Formula & Case & Theory & Bond length d(Cl-Zr) [Å] & r(Cl_ads–Co_surf) [Å] & Δz above the uppermost heavy atom of the adsorbate-free surface [Å] \\
\hline
adsorbate-free Co (0001) facet & Cl atom (bonded to Zr, and to Co of the surface; one of 2 alike) of intact adsorbed ZrCl4, 1.19 nm⁻² coverage & r2SCAN+rVV10 & 2.49 & 2.49 & 2.6 \\